Computed values

| formula | symmetry | system | method | nitrogen–oxygen bond distance in the defect center [Å] |
|---|---|---|---|---|
| ZrHfO₄ | #7 | defect pair of a substitutional yttrium impurity at the hafnium site and a substitutional nitrogen impurity at the oxygen site, C1-symmetry defect of charge 0 at a 3-fold coordinated oxygen site, polar orthorhombic structure with alternating (001) layers of hafnium and zirconium | HSE06 at r2SCAN's lattice | 1.497 |
| C-type Sc₂O₃ | - | substitutional nitrogen impurity at the oxygen site, C1 geometry, q = +2 | RPBE at r2SCAN's lattice | 1.385 |